Computed values

zinc-blende mercuric sulfide
functional: Stillinger-Weber (force field)
longitudinal sound velocity v_l (polycrystalline): 3.622 km s⁻¹
transverse acoustic velocity v_T in polycrystalline form: 1.775 km s⁻¹
Debye temperature from elastic wave velocities: 202.6 K
experimental value: HgS (cinnabar, P3121): longitudinal speed of sound 2.4 km/s, transverse speed of sound 1.27 km/s; HgS (phase not stated): Debye temperature 152 K (calorimetric, extrapolated to 0 K)

rock-salt lead(II) selenide
functional: WC
longitudinal sound velocity v_l (polycrystalline): 3.439 km s⁻¹
transverse acoustic velocity v_T in polycrystalline form: 1.926 km s⁻¹
Debye temperature from elastic wave velocities: 208.0 K
experimental value: longitudinal speed of sound 3200 m/s (300 K, ultrasonic pulse-echo), transverse speed of sound 1750 m/s, or 1.75 km/s (300 K, ultrasonic pulse-echo), Debye temperature 141 K (rock-salt)

zinc-blende mercuric selenide
functional: CHGNet 0.3.0 (machine-learned potential)
longitudinal sound velocity v_l (polycrystalline): 2.520 km s⁻¹
transverse acoustic velocity v_T in polycrystalline form: 0.533 km s⁻¹
Debye temperature from elastic wave velocities: 57.85 K
experimental value: Debye temperature 151 K